An O atom (bonded to 3 In and 1 Zn at 2.03 to 2.31 Å) in amorphous InGaZnO4 (cooled at 3 K/ps) (defect-free, quenched sample 7) was studied in LAK on r2SCAN geometries (remark: such values missed their lab check; a learned potential made the glass), where its C_Q (e²qQ/h) of ¹⁷O equals -2.62 MHz.